Calculated properties

Formula & Case & Functional & Remark & Result \\
\hline
aqueous cleavage of the Ti-N bond of Ti(OOH)(OH)2-NHTi(OH)3 (a cluster model of titanium nitride in peroxide) by water & pure-water hydrolysis, 3 explicit water molecules added & ωB97M-V/C-PCM//B3LYP-D4 & this method missed its lab check; includes the metal's uptake of water; the metal may hold too few waters; forms with a further bridge, which can be much lower, were left out & Gibbs energy of the reactant complex relative to the separated reactants (25 °C) -15.1 kJ/mol; Gibbs energy of the transition state relative to the separated reactants (Ti-O forms, Ti-N breaks and H transfer, 25 °C) 0.8 kJ/mol; Gibbs energy of the product complex relative to the separated reactants (25 °C) -80.1 kJ/mol \\
reaction Al(acac)(CH3)2* → Al(CH3)2* + acac* on Ru(0001) & acac: acetylacetonate & RPBE//rev-vdW-DF2 & this method puts whole depositions too far uphill; a pose with a barely broken bond is lower & reaction energy (each species adsorbed separately) 0.50 eV \\
amorphous SiO2 with 4.1 OH per nm² & reaction O-H* + Ru(PhEt)(Et-chd) → O-Ru(PhEt)(Et-chd·H)* (Ru(PhEt)(Et-chd) = (1-ethyl-1,4-cyclohexadiene)(ethylbenzene)ruthenium) at a full inhibitor layer of acetic acid (bound by AcOH + OH* → C2H3O2* + H2O; 3.4 per nm²), less one molecule per cell,, 1.45 nm² cell & r²SCAN+rVV10 & a spectator ligand has slipped on or left its metal; an unconfirmed saddle; one patch of a glass that a learned potential made; the slab has a lower form & reacting H-C distance at the transition state 1.30 Å; reacting Ru-O distance at the transition state 2.83 Å; reacting O-H distance at the transition state 1.45 Å; reacting Ru-C distance at the transition state 2.20 Å \\
Pca2₁ Hf0.5Zr0.5O2 with 12.5% Y on cation sites, compensated by vacancies on 3.12% of O sites & fully relaxed, one Hf14Zr14Y4O62 SQS, uniform switching through the tetragonal P4_2/nmc structure & r²SCAN+rVV10 & not checked against measurements; the reversed state isn't stable & barrier to reach the tetragonal phase 18.8 meV per formula unit \\
pair of neutral Be and As atoms in vacuum & unrestricted formalism, lowest electronic state obtained & scalar-relativistic r²SCAN & - & net number of unpaired spins (0.8 Å apart) 1; net number of unpaired spins (0.9 Å apart) 1; net number of unpaired spins (1 Å apart) 1; net number of unpaired spins (1.1 Å apart) 1; net number of unpaired spins (1.2 Å apart) 1; net number of unpaired spins (1.3 Å apart) 1 \\
non-crystalline HfO2 layer over a non-crystalline Al2O3 underlayer & O atom (bonded to 3 Hf at 2.03 to 2.19 Å; 4.9 Å from the defect's centre; 4.1 Å into the amorphous HfO2 from the interface) at an O vacancy (charge 0; 0.3 Å into the amorphous Al2O3 from the interface) in a stack & r²SCAN ΔSCF on HSE06 geometries & atoms' shifts narrowly missed their lab check; one small model of the interface & core-level O 1s binding-energy shift (relative to the mean line inside the amorphous HfO2 without the defect) -0.43 eV \\
the intermediate in the aqueous cleavage of the Si-N bond of SiH3-NHSiH3 (a cluster model of hydrogen-rich nitride or polysilazane) by water (helped by H3PO4) & 3 further explicit waters, etchant at 1 mol/L, associative path; at this point: adduct & ωB97M-V/SMD//B3LYP-D4 & - & Si-N Wiberg bond order (bond to the leaving group) 0.39; intrinsic atomic orbital charge on the central Si 0.94 e; intrinsic atomic orbital charge on the leaving N -0.94 e; Si-O Wiberg bond order (new bond) 0.43 \\
amorphous Ga-Zn-O with Ga:Zn = 5:1 & Ga atom (neighbours O at 1.80, 1.85 and 1.87 Å; nearest metal Ga at 2.74 Å; 1.58 Å from the defect) at an O vacancy (charge +1; the missing O was bonded to 3 Ga and 1 Zn; nearest metals Ga at 1.6 Å, Ga at 1.9 Å, Zn at 2.6 Å, Ga at 2.8 Å and Ga at 3.6 Å) & r2SCAN & a learned potential made the glass; this form is never the stable one in HSE06 & net s spin on the atom (in its PAW sphere) 0.036 electrons; net p spin on the atom (in its PAW sphere) 0.071 electrons; net d spin on the atom (in its PAW sphere) 0.023 electrons \\